Task: estimate the r2SCAN+rVV10 result for rhombohedral HfNb4C5 (R-3m) ((0001) in-plane biaxial strain of +2.4%, no out-of-plane cell relaxation).
Answer: energy relative to the unstrained cell 27.65 meV/atom and mean in-plane stress, positive in tension 15.78 GPa

Task: estimate the TPSS result for monoclinic ordered Sn0.25Ge0.5625Si0.1875 (Cm) (-3% isotropic strain within the (100) plane).
Answer: energy relative to the unstrained cell 20.36 meV/atom and mean in-plane stress, positive in tension -4.459 GPa

Q: What does SevenNet-l3i5 (machine-learned potential) give for tetragonal BaCa2PAs (P4mm) (+1.6% isotropic strain within the (100) plane)?
A: The energy relative to the unstrained cell is 2.786 meV/atom and the mean in-plane stress, positive in tension is 0.740 GPa.

Task: estimate the SevenNet-l3i5 (machine-learned potential) result for tetragonal Re3Mn3In2C2 (P4mm) ((110) in-plane biaxial strain of +1%, no out-of-plane cell relaxation) (remark: not the ground state).
Answer: energy relative to the unstrained cell 3.868 meV/atom and mean in-plane stress, positive in tension 4.444 GPa

Q: What does DFT-PBE give for trigonal ordered Ga0.5Al0.5N (P3m1) (+1.2% isotropic strain within the (0001) plane)?
A: The energy relative to the unstrained cell is 4.144 meV/atom and the mean in-plane stress, positive in tension is 5.155 GPa.

Task: estimate the DFT-PBEsol result for tetragonal ordered HgS0.75Te0.25 (I-42m) (+2.4% isotropic strain within the (001) plane).
Answer: energy relative to the unstrained cell 3.725 meV/atom and mean in-plane stress, positive in tension 0.923 GPa

Task: estimate the Tersoff (force field) result for trigonal GeSi5 (P3m1) (+2.25% isotropic strain within the (0001) plane).
Answer: energy relative to the unstrained cell 13.07 meV/atom and mean in-plane stress, positive in tension 4.421 GPa

Q: What does PET-OMat-S+D3(BJ) (machine-learned potential) give for orthorhombic MnSO4 (Cmcm) (-0.75% isotropic strain within the (100) plane)?
A: The energy relative to the unstrained cell is 0.432 meV/atom and the mean in-plane stress, positive in tension is -0.759 GPa.

Q: What does DFT-PBEsol give for orthorhombic Hf3NbO8 (Amm2) (uniaxial strain ε = -1% along [010])?
A: The energy relative to the unstrained cell is 0.900 meV/atom and the uniaxial stress, positive in tension is -2.544 GPa.

Q: What does MACE-MPA-0 (machine-learned potential) give for TaNiAl2 (I-4m2) (-4.5% uniaxial strain along [001])?
A: The energy relative to the unstrained cell is 10.55 meV/atom and the uniaxial stress, positive in tension is -4.765 GPa.

Task: estimate the PET-OMat-S (machine-learned potential) result for Mo6PtAl (Pm-3) (+3% uniaxial strain along [110]).
Answer: energy relative to the unstrained cell 8.848 meV/atom and uniaxial stress, positive in tension 6.153 GPa

Q: What does DFT-r2SCAN give for rhombohedral ordered Cd0.5Zn0.5SiO3 (R3) (+1.5% isotropic strain within the (0001) plane)?
A: The energy relative to the unstrained cell is 6.517 meV/atom and the mean in-plane stress, positive in tension is 7.297 GPa.

Q: What does MACE-MPA-0 (machine-learned potential) give for trigonal Co2Ag3Cu11 (P3m1) (uniaxial strain ε = -1.6% along [0001])?
A: The energy relative to the unstrained cell is 1.842 meV/atom and the uniaxial stress, positive in tension is -2.807 GPa.

Task: estimate the DFT-PBEsol result for pyrochlore La2Ti2O7 (Fd-3m) (+2% isotropic strain within the (001) plane).
Answer: energy relative to the unstrained cell 9.614 meV/atom and mean in-plane stress, positive in tension 5.958 GPa

Q: What does DFT (LDA) give for orthorhombic Cu3TaSe2S2 (Cmm2) (+1% isotropic strain within the (001) plane)?
A: The energy relative to the unstrained cell is 1.334 meV/atom and the mean in-plane stress, positive in tension is 1.148 GPa.

Q: What does MACE-MPA-0 (machine-learned potential) give for tetragonal Ba2MnVSb4 (I-4m2) ((001) in-plane biaxial strain of +3%, no out-of-plane cell relaxation) (remark: not the ground state)?
A: The energy relative to the unstrained cell is 14.54 meV/atom and the mean in-plane stress, positive in tension is 2.361 GPa.

Task: estimate the vdW-DF-cx result for InAlAsSb (Pmm2) (+3.6% uniaxial strain along [001]).
Answer: energy relative to the unstrained cell 5.973 meV/atom and uniaxial stress, positive in tension 1.850 GPa

Task: estimate the DFT-PBEsol result for tetragonal AlAsO4 (I-4) (uniaxial strain ε = -1% along [001]).
Answer: energy relative to the unstrained cell 0.217 meV/atom and uniaxial stress, positive in tension -0.327 GPa

Task: estimate the MACE-MPA-0+D3(BJ) (machine-learned potential) result for monoclinic ordered In0.375Ga0.625Te0.125Se0.875 (Cm) (+1.6% isotropic strain within the (100) plane).
Answer: energy relative to the unstrained cell 3.995 meV/atom and mean in-plane stress, positive in tension 1.417 GPa

Task: estimate the MACE-MPA-0 (machine-learned potential) result for trigonal RuCoNiSi6 (P3m1) ((0001) in-plane biaxial strain of +1.5%, no out-of-plane cell relaxation).
Answer: energy relative to the unstrained cell 6.367 meV/atom and mean in-plane stress, positive in tension 4.700 GPa

Task: estimate the EAM (force field) result for hexagonal TiAl (P-6m2) (+1.6% isotropic strain within the (11-20) plane).
Answer: energy relative to the unstrained cell 3.164 meV/atom and mean in-plane stress, positive in tension 1.748 GPa

Task: estimate the PET-MAD-S 1.6 (machine-learned potential) result for monoclinic ordered Hf0.25Zr0.5Ti0.25O2 (Pm) (ε = +3.6% along [100], all other strain components zero).
Answer: energy relative to the unstrained cell 9.639 meV/atom and uniaxial stress, positive in tension 4.814 GPa

Task: estimate the PET-MAD-S 1.6 (machine-learned potential) result for Y2AuCuSb4 (P-4m2) (+3% biaxial strain in the (001) plane).
Answer: energy relative to the unstrained cell 11.24 meV/atom and mean in-plane stress, positive in tension 2.642 GPa

Q: What does MACE-MPA-0 (machine-learned potential) give for orthorhombic ordered Ga0.5Al0.5Sb0.25P0.25As0.5 (Aem2) (-3% isotropic strain within the (010) plane)?
A: The energy relative to the unstrained cell is 19.18 meV/atom and the mean in-plane stress, positive in tension is -4.329 GPa.

Task: estimate the BLYP+D3(BJ) result for hexagonal ordered CuIn0.5Ga0.5O2 (P-6m2) (ε = +1.5% along [0001], all other strain components zero).
Answer: energy relative to the unstrained cell 3.081 meV/atom and uniaxial stress, positive in tension 5.220 GPa

Q: What does DFT-PBE give for monoclinic ordered Ga1.5Al0.5O3 (Cm) ((001) in-plane biaxial strain of +3%, no out-of-plane cell relaxation)?
A: The energy relative to the unstrained cell is 20.85 meV/atom and the mean in-plane stress, positive in tension is 10.37 GPa.

Q: What does SevenNet-l3i5 (machine-learned potential) give for monoclinic LiFeS2O8 (C2/m) (-0.75% isotropic strain within the (100) plane)?
A: The energy relative to the unstrained cell is 0.369 meV/atom and the mean in-plane stress, positive in tension is -0.659 GPa.

Task: estimate the PET-MAD-S 1.6 (machine-learned potential) result for monoclinic ordered Ta0.5Nb0.5C (Cm) (uniaxial strain ε = -4.5% along [100]).
Answer: energy relative to the unstrained cell 18.45 meV/atom and uniaxial stress, positive in tension -12.54 GPa

Task: estimate the rigid-ion Morse (force field) result for orthorhombic Ba3ZrTi2O9 (Amm2) (uniaxial strain ε = -2% along [100]) (remark: doubtful).
Answer: energy relative to the unstrained cell 3.957 meV/atom and uniaxial stress, positive in tension -4.835 GPa

Q: What does rev-vdW-DF2 give for hexagonal ordered W0.5Mo0.5SSe (P-6m2) (+1.5% isotropic strain within the (0001) plane)?
A: The energy relative to the unstrained cell is 6.540 meV/atom and the mean in-plane stress, positive in tension is 3.502 GPa.

Q: What does DFT (LDA) give for rhombohedral ordered In0.5Ga0.5AlO3 (R3) (-3.6% isotropic strain within the (10-10) plane)?
A: The energy relative to the unstrained cell is 32.10 meV/atom and the mean in-plane stress, positive in tension is -15.39 GPa.

Q: What does PET-OMat-S (machine-learned potential) give for trigonal Ta2NbMoCo8 (P3m1) (uniaxial strain ε = -0.8% along [0001])?
A: The energy relative to the unstrained cell is 0.669 meV/atom and the uniaxial stress, positive in tension is -2.201 GPa.